First-principles data

With DSH, we obtain for BiFeO3 (space group P4mm) (+3% uniaxial strain along [100]) a largest single-site spin moment (m_max) of 4.303 μB. In the lab, unstrained BiFeO3 (perovskite, R3c) shows an ordered moment of 3.7 μB (for Fe, neutron diffraction).

With PET-OMat-S+D3(BJ) (machine-learned potential), we obtain for Al2WO6 (space group P-31m) a VRH shear modulus G of 168.9 GPa, a Hill Young's modulus E_H of 412.5 GPa, a single-crystal elastic constant C11 of 446.6 GPa, a single-crystal elastic constant C12 of 138.8 GPa, a single-crystal elastic constant C13 of 159.2 GPa and a single-crystal elastic constant C33 of 413.5 GPa.